TiMo2In2C2 (P63/mmc) by PBEsol → modulus of rigidity 86 GPa, elastic modulus 221 GPa
tetragonal Co₇AsP₃ (I4/mmm, no. 139) by r2SCAN → modulus of rigidity 84 GPa, elastic modulus 218 GPa
ScI2 (P-3m1) by r2SCAN+D4 → modulus of rigidity 9 GPa, elastic modulus 23 GPa
rhombohedral CaScSe₂ (R3̄m, no. 166) by PBEsol → modulus of rigidity 45 GPa, elastic modulus 110 GPa
tetragonal HfPt₅Ge (P4/mmm, no. 123) by r2SCAN → modulus of rigidity 86 GPa, elastic modulus 230 GPa
orthorhombic Be₂GeSiN₄ (Pmn2₁, no. 31) by r2SCAN → modulus of rigidity 171 GPa, elastic modulus 408 GPa
triclinic Sr₃Sn₂Se₅ (P1, no. 1) by r2SCAN+rVV10 → modulus of rigidity 22 GPa, elastic modulus 54 GPa
hexagonal La₃MnSi₅ (P6̄2c, no. 190) by r2SCAN → modulus of rigidity 60 GPa, elastic modulus 145 GPa
trigonal V₄Pt₂C₃ (P3̄m1, no. 164) by r2SCAN → modulus of rigidity 135 GPa, elastic modulus 348 GPa
ζ-V₂O₅ by r2SCAN+U → modulus of rigidity 38 GPa, elastic modulus 95 GPa
monoclinic Sm₄Be₂Al₂O₁₁ (C2, no. 5) by r2SCAN → modulus of rigidity 105 GPa, elastic modulus 264 GPa
Ti5C4O2 (P-3m1) by r2SCAN → modulus of rigidity 85 GPa, elastic modulus 206 GPa
orthorhombic Ac₂O₃ (Pbcn, no. 60) by r2SCAN → modulus of rigidity 40 GPa, elastic modulus 108 GPa
Co39Ni40 (I4/m) by r2SCAN → modulus of rigidity 84 GPa, elastic modulus 222 GPa
trigonal LaYTeO₆ (P321, no. 150) by r2SCAN → modulus of rigidity 33 GPa, elastic modulus 90 GPa
rhombohedral AlZr₄S₈ (R3̄m, no. 166) by r2SCAN → modulus of rigidity 42 GPa, elastic modulus 99 GPa